Simulation summary

r2SCAN+rVV10 gives the band of the Si-O stretch of OH bonded to Si (mixed with the bend of OH bonded to Si; motion of the slab's own bonds; the highest in wavenumber of 3 such; one mode per cell) at the reacting site before the step O-H* + O-SiMe2(NMe2)* → (O)2SiMe2* + HNMe2 (earlier: SiMe2(NMe2)2 binds at O-H and loses NMe2 as HNMe2) on amorphous SiO2 with 4.1 OH per nm² (1.5 nm² cell) (remark: not checked against measurements; one small patch, and a learned potential made the glass) an IIR per cell (E ⊥ surface) of 0.0 km/mol. PBEsol gives the band of the symmetric Si-N stretch of NH bonded to two Si (mixed with the motion of the slab's own bonds; bend of SiH bonded to two Cl and N; one mode per cell) at the reacting site after the step N-H* + SiHCl3 → N-SiHCl2* + HCl on β-Si3N4(0001) with 6.0 NH2 and 6.0 NH per nm² (1.5 nm² cell) (remark: not checked against measurements; the product may have lower forms; less sure, as it couples to atoms that were held; rough, from few k-points) an integrated IR absorption intensity per cell, summed over both in-plane polarisations of 93 km/mol. PBEsol gives the band of the antisymmetric Ge-H stretch of GeH3 bonded to Ge (one mode per cell) at the reacting site after the step Ge2H6(g) → GeH3* + GeH3* (at two bonded surface atoms (bare Si and bare Ge)) on otherwise H-saturated Si(110) surface (cell area 1.3 nm²) (remark: not checked against measurements; the product may have lower forms) an IIR per cell (E ⊥ surface) of 1.5 km/mol.